First-principles data

With HSE06, we obtain for SbI2Cl (P1) a computed least direct gap of 3.09 eV. With HSE06, we obtain for rhombohedral CuLaO$_3$ a computed least direct gap of 2.34 eV, a density of 7.27 g/cm³ and an energy above competing phases of 72 meV/atom. With HSE06, we obtain for rhombohedral RuSnBaO$_5$ (R3m) a computed least direct gap of 1.36 eV and a density of 7.14 g/cm³. Calculations on trigonal BeOsKH$_7$ (P321) (spin-unpolarized) with r²SCAN yield a computed least direct gap of 3.41 eV. Calculations on LiAlH4 (Cmmm) with r2SCANh yield a computed least direct gap of 5.11 eV, a density of 1.23 g/cm³ and an energy above competing phases of 9 meV/atom. As measured, LiAlH4 (phase not stated) has a density of 0.917 g/cm³ (298 K, monoclinic). With HSE06, we obtain for Ba2GeTe2Se2 (Pnma) a computed least direct gap of 1.70 eV. With HSE06, we obtain for monoclinic Rb$_3$CdO$_5$N (C2/c) a computed least direct gap of 2.59 eV and a computed band gap with spin-orbit coupling of 2.57 eV. With HSE06, we obtain for CuCo(SCN)4 (P2/m) a computed least direct gap of 1.13 eV. Calculations on monoclinic TiGaScO$_5$ (P2$_1$/c) (spin-unpolarized) with r2SCAN+U yield a computed least direct gap of 3.99 eV. With HSE06, we obtain for rhombohedral Pb$_2$CsBSe$_4$ (R3) a computed least direct gap of 1.46 eV and a computed band gap with spin-orbit coupling of 0.96 eV. Calculations on B6S (Pmna) with HSE06 yield a computed least direct gap of 3.94 eV. With HSE06, we obtain for cristobalite-like BPO$_4$ a computed least direct gap of 9.76 eV. With r2SCAN+U, we obtain for orthorhombic MoMn$_2$MgO$_6$ (Pna2$_1$) a computed least direct gap of 1.53 eV. With HSE06, we obtain for rhombohedral HgRb$_2$Cs$_2$S$_2$ (R$\bar{3}$m) a computed least direct gap of 2.99 eV and a computed band gap with spin-orbit coupling of 2.88 eV. Calculations on Cs₂SrFeI₅F (Cm) with r2SCAN+U yield a computed least direct gap of 2.74 eV. Calculations on trigonal Mn$_3$SrO$_4$ (P3$_1$21) with r2SCAN+U yield a computed least direct gap of 1.45 eV. Calculations on monoclinic Cd$_2$BiK$_3$O$_6$ (C2/m) with HSE06 yield a computed least direct gap of 2.74 eV and a computed band gap with spin-orbit coupling of 2.62 eV. With HSE06, we obtain for monoclinic Mg$_4$CaTe$_5$ (C2/m) a computed least direct gap of 2.06 eV and a computed band gap with spin-orbit coupling of 1.26 eV. With HSE06, we obtain for trigonal MnAs$_2$O$_6$ (P$\bar{3}$1m) a computed least direct gap of 3.76 eV. Calculations on tetragonal FeAs$_2$O$_4$ (P4$_2$/mbc) with r2SCAN+U+rVV10 yield a computed least direct gap of 2.22 eV. Calculations on graphitic ZnO with HSE06 yield a computed least direct gap of 2.79 eV. When ZnO (P63mc) is measured, the band gap is 3.2 eV (bulk). With HSE06, we obtain for monoclinic CaTlF$_5$ (C2/c) a computed least direct gap of 5.44 eV. Calculations on monoclinic La$_4$SbO$_4$I (C2/m) with r²SCAN yield a computed least direct gap of 0.75 eV. With HSE06, we obtain for rhombohedral VMg$_4$O$_5$ (R$\bar{3}$m) a computed least direct gap of 3.44 eV. With HSE06, we obtain for orthorhombic InScSr$_3$Sb$_4$ (Pmn2$_1$) a computed least direct gap of 1.11 eV and a density of 4.82 g/cm³. Calculations on orthorhombic Ge$_2$Si (Imma) with r²SCAN yield a computed least direct gap of 0.07 eV. With r2SCAN+rVV10, we obtain for orthorhombic Zr$_2$S$_5$ (Cmcm) a computed least direct gap of 1.13 eV. Calculations on orthorhombic CrMg$_2$O$_4$ (Pbcm) with HSE06 yield a computed least direct gap of 1.86 eV. With HSE06+D3, we obtain for monoclinic Be$_3$Te$_8$SeO$_{16}$F$_{12}$ (Pm) a computed least direct gap of 5.24 eV and a density of 4.71 g/cm³. With HSE06+D3, we obtain for Ag3CuTeS (P21) a computed least direct gap of 1.10 eV, a computed band gap with spin-orbit coupling of 0.84 eV, a density of 7.92 g/cm³ and an energy above competing phases of 57 meV/atom. Calculations on tetragonal Ru$_2$Pr$_3$O$_8$ (P4/mmm) with HSE06 (remark: 4f levels left out) yield a computed least direct gap of 1.02 eV. With r²SCAN, we obtain for triclinic MoMg$_3$N$_4$ (P$\bar{1}$) a computed least direct gap of 0.76 eV.